Simulation summary

With DD-PBE0, we obtain for an O vacancy in amorphous In-Sn-Zn oxide (In:Sn:Zn = 3:1:2) (22 sampled sites that can trap electrons, Fermi level at the conduction band minimum) (remark: a learned potential made the glass; not checked against measurements) a share of sites whose stable charge is +2 of 73 % and a share of sites whose stable charge is 0 of 27 %.

With hybrid DFT (HSE06), we obtain for missing oxygen atom in amorphous In-Ga-Zn oxide with In, Ga and Zn in the atomic ratio 5:1:3 (21 sites able to capture electrons sampled, E_F − E_CBM = 0) (remark: a learned potential made the glass; not checked against measurements) a share of sites whose stable charge is +2 of 95 % and a share of sites whose stable charge is 0 of 5 %.